Within harmonic transition-state theory on RPBE//rev-vdW-DF2, the loss of one H atom from adsorbed CH₃CH₂C(O)CHCHCHC to the Ru(0001) surface, leaving CH₃CH₂C(O)CHCCHC* and H* is found to have a log10 of the forward rate constant in s⁻¹ (200 °C) of 11.0, a log10 of the forward rate constant in s⁻¹ (300 °C) of 11.4, a log10 of the forward rate constant in s⁻¹ (400 °C) of 11.7 and a log10 of the backward rate constant in s⁻¹ (300 °C, per site at unit coverages) of 9.1.

the reaction MoO(OH)F2* → MoO2F2* + H* on Mo(110) was studied in rev-vdW-DF2 (remark: this method puts whole depositions too far uphill), where its reaction energy (each species adsorbed separately) equals -1.00 eV.

Within rev-vdW-DF2, the elementary step AlH₂(CH₃)* → AlH₂* + CH₃* on IrAl(110) with mixed Al/Ir termination (remark: the barrier may be far too high, as the path may not begin at the reactant's lowest pose) is found to have a Al-C distance in the transition state (breaking bond) of 2.63 Å, a magnitude of the transition state's imaginary frequency (rigid slab) of 183 cm-1, a net Bader charge on the adsorbate in the transition state of 0.41 e and a zero-point correction to the forward barrier of -0.04 eV.

Within RPBE on r²SCAN geometries, one impact of a neutral 35 eV Ar atom on dimerized Si(100) (2×1) with a single Br chemisorbed on every dimer atom (incident along the normal, aimed at a point 0.1 Å from the highest Si atom, on a line that passes 0.77 Å from Br 2.1 Å above the top and 0.10 Å from Si at the top, slab at 0 K) (remark: not checked against measurements; a longer run might end differently; one trajectory, not a mean) is found to have a lasting energy change (of the relaxed slab and whatever left it, at rest, over the untouched slab and the free projectile) of 2.54 eV.

Within r²SCAN + Boltzmann transport, L12 YIn₃ (remark: this method missed its lab check) is found to have a phonon-limited resistivity at 295 K of 13.3 μΩ cm, a phonon-limited resistivity at 373 K of 16.7 μΩ cm and a phonon-limited resistivity at 673 K of 29.4 μΩ cm.

A pair made of C incorporated on the O sublattice and Si incorporated on the Hf sublattice in m-hafnium dioxide (charge +1, spin 1/2, on the O site with 4 Hf at a mean 2.20 Å, about C1 symmetry, nucleus: O with 1 C at 1.44 Å and 3 Hf at 2.12 to 2.37 Å, 1.44 Å from the atom with the most spin) was studied in PBEsol on HSE06 geometries (remark: this charge is never the stable one), where its isotropic ¹⁷O hyperfine coupling a equals -6.19 MHz, its axial ¹⁷O hyperfine coupling b (A∥ = a + 2b) equals -19.6 MHz, its quadrupole coupling eQVzz/h of ¹⁷O equals -6.82 MHz and its net spin on the atom (in its Voronoi cell) equals 0.116 electrons.

wurtzite GaN doped with 16.7% Yb on the cation sites (stress-free, one quasi-random Ga40Yb8N48 cell) was studied in r²SCAN+rVV10 (remark: this method missed its lab check), where its optical permittivity perpendicular to c equals 5.65 and its optical permittivity along c equals 5.78.

Within harmonic transition-state theory on r²SCAN+rVV10//rev-vdW-DF2, the elementary step SiH₂Cl* + * → SiHCl* + H* on NiSi₂(111) with Si termination (remark: the same calculation in rev-vdW-DF2 missed its lab check on barriers) is found to have a log10 of the forward rate constant in s⁻¹ (200 °C) of 4.3, a log10 of the forward rate constant in s⁻¹ (300 °C) of 5.7, a log10 of the forward rate constant in s⁻¹ (400 °C) of 6.6 and a log10 of the backward rate constant in s⁻¹ (300 °C, per site at unit coverages) of 6.3.

the reaction Si₃Cl₈(g) + e⁻ → Si(SiCl₃)Cl₂⁺(g) + SiCl₃⁻(g) + e⁻ (parent molecule: octachlorotrisilane) was studied in ωB97M-V//ωB97X-D3(BJ) (remark: not checked against measurements), where its thermochemical threshold energy at 0 K equals 7.67 eV.

Within scalar-relativistic r²SCAN, the Fe + Hf system (two neutral atoms in free space) (lowest electronic state found, the interaction energy over the bare nuclei's repulsion) (remark: not checked against measurements; lacks spin-orbit coupling, which matters here) is found to have a screening function (1 Å apart) of 0.00435, a screening function (1.1 Å apart) of 0.00274, a screening function (1.2 Å apart) of 0.00167, a screening function (1.3 Å apart) of 0.000946, a screening function (1.4 Å apart) of 0.000475 and a screening function (1.5 Å apart) of 0.000178.

Within DLPNO-CCSD(T)/CBS//B3LYP-D4 plus ωB97M-V/SMD solvation with no outer waters and a literature proton hydration energy, the uptake of Cl⁻ and H⁺ by [SnCl(OH)₅]²⁻ in water to form [SnCl₂(OH)₄]²⁻ with loss of H₂O (remark: not checked against measurements, and ωB97M-V/SMD's mean absolute error on binding constants is 8.1 log units) is found to have a log10 of the equilibrium constant at 25 °C of 15.0.

W(CO)6 adsorbed on Ge(100)-(2×1), with one Cl on each dimer atom (coverage 0.78 per nm², intact) was studied in RPBE-D3//r²SCAN+rVV10 (remark: not checked against measurements), where its adsorption energy (negative if bound) equals -0.32 eV.

an isolated pair of neutral F and Pb atoms (lowest electronic state found, relative to the separate atoms) was studied in scalar-relativistic ωB97M-V (remark: not checked against measurements; lacks spin-orbit coupling, which matters here), where its interaction energy (1.5 Å apart) equals 2.964 eV, its interaction energy (1.6 Å apart) equals -0.549 eV and its interaction energy (1.8 Å apart) equals -3.813 eV.

Within harmonic transition-state theory on r²SCAN+rVV10//rev-vdW-DF2, the reaction CCCCC* → CCCC* + C* on Si-terminated TaSi2(10-12) (remark: the same calculation in rev-vdW-DF2 missed its lab check on barriers; the surface itself rearranges) is found to have a log10 of the forward rate constant in s⁻¹ (200 °C) of -1.0, a log10 of the forward rate constant in s⁻¹ (300 °C) of 1.5, a log10 of the forward rate constant in s⁻¹ (400 °C) of 3.2 and a log10 of the backward rate constant in s⁻¹ (300 °C, per site at unit coverages) of -2.8.

Within optB88-vdW//rev-vdW-DF2, the loss of one O atom from adsorbed HCOO to the Rh(211) surface, leaving HCO* and O* (remark: the same calculation in rev-vdW-DF2 missed its lab check) is found to have an activation barrier from the adsorbed reactant of 1.44 eV.

Butanethiol adsorbed on bare Cu(111) surface (0.88 nm² cell, gas at 10 Pa) was studied in transition-state theory on optB88-vdW//r²SCAN+rVV10 (remark: not checked against measurements), where its log10 of the equilibrium fractional coverage by the intact molecule, ignoring reactions (250 °C) equals -4.1.

Within CCSD(T)//ωB97X-D3(BJ), the gas-phase dissociative ionization e⁻ + InMe(NHMe) → InMe + NHMe⁺ (rearranged) + 2 e⁻ (remark: not checked against measurements) is found to have a thermochemical threshold energy at 0 K of 7.26 eV.

Butanal adsorbed on amorphous MoO₃ with 4.1 OH/nm² (model of the native oxide on Mo) (1.46 nm² cell) was studied in transition-state theory on rev-vdW-DF2//r²SCAN+rVV10 (remark: not checked against measurements; one patch of a glass that a learned potential made), where its Arrhenius activation energy of molecular desorption (250 °C) equals 0.85 eV, its log10 of the rate constant of molecular desorption in s⁻¹ (150 °C) equals 7.4, its log10 of the rate constant of molecular desorption in s⁻¹ (250 °C) equals 9.3, its log10 of the rate constant of molecular desorption in s⁻¹ (350 °C) equals 10.6 and its log10 of the rate constant of molecular desorption in s⁻¹ (450 °C) equals 11.5.

Te incorporated on the C sublattice in 3C-carborundum (F4̄3m) (charge +1, 1 unpaired electron, no free-carrier scattering, 1e20 defects/cm³) was studied in PBEsol (partly with r²SCAN force constants) + T-matrix and Boltzmann transport (remark: the same calculation in r2SCAN missed its lab check on dopants that give free carriers; the defect's scattering is probably a little low; leaves out scattering by the defect's spin or reorientation), where its mean phonon-defect scattering rate (2 THz) equals 2.5 ns⁻¹, its mean phonon-defect scattering rate (3 THz) equals 56 ns⁻¹, its mean phonon-defect scattering rate (4 THz) equals 630 ns⁻¹, its mean phonon-defect scattering rate (6 THz) equals 71 ns⁻¹, its mean phonon-defect scattering rate (8 THz) equals 120 ns⁻¹ and its mean phonon-defect scattering rate (12 THz) equals 120 ns⁻¹.

A suspended 0.62 nm diameter [0001]-oriented nanowire of tantalum(III) nitride (P6̄m2) (8 atoms per repeat, as Ta4N4, 300 K, current along the wire) was studied in RPBE on rescaled r²SCAN geometries (remark: not checked against measurements; partly reconstructed from the ideal cut), where its ballistic conductance (Fermi level shifted by -0.2 eV) equals 2.03 G₀, its ballistic conductance (Fermi level shifted by -0.1 eV) equals 2.28 G₀, its ballistic conductance (Fermi level shifted by +0.1 eV) equals 2.06 G₀ and its ballistic conductance (Fermi level shifted by +0.2 eV) equals 3.29 G₀.

Within RPBE//rev-vdW-DF2, Cu(hfac)2 adsorbed on Al-terminated θ-CuAl2(001) precovered with 2.7 C2H5 per nm² (1.83 nm² cell, hfac: hexafluoroacetylacetonate) (remark: the same calculation in rev-vdW-DF2 missed its lab check on clean surfaces; the surface itself rearranges; it may split as it lands) is found to have an adsorption energy (negative if bound) of -1.58 eV.

Within r²SCAN + T-matrix and Boltzmann transport, Ag on In's site in bixbyite In2O3 (Ia-3) (C2-symmetric In site, neutral) (remark: this method missed its lab check; the change in the bonds probably reaches beyond the atoms calculated) is found to have a threshold defect concentration (lowering the lattice thermal conductivity at 300 K by 10%) of 2.1e+20 cm⁻³.

gaseous BCl2(OSiMe3) (name: dichloro(trimethylsiloxy)borane) was studied in r²SCAN-D4//ωB97X-D3(BJ) (remark: not checked against measurements), where its vertical ionization energy equals 9.84 eV and its adiabatic ionization energy equals 9.44 eV.

An O atom (bonded to 1 In and 2 Ga; 3.08 Å from the defect) at an O vacancy (charge 0; the missing O was bonded to 2 In and 2 Zn; nearest metals In at 1.3 Å, In at 1.8 Å, Zn at 2.3 Å, Zn at 2.7 Å and Ga at 3.5 Å) in In-Ga-Zn oxide (amorphous, 2:1:1 metal atomic ratio) was studied in r²SCAN (remark: such values missed their lab check; a learned potential made the glass; includes a lasting rearrangement of the glass), where its quadrupole coupling C_Q of ¹⁷O equals 4.73 MHz and its field-gradient asymmetry η equals 0.25.